Calculated properties

## single Ni atom on free-standing ML 1H-NbS2 with one empty S column, adatom at its binding site
rev-vdW-DF2 results
remark: the same calculation in r2SCAN+rVV10 missed its lab check
atom–sheet distance, measured from the sheet's mid-plane: 1.23 Å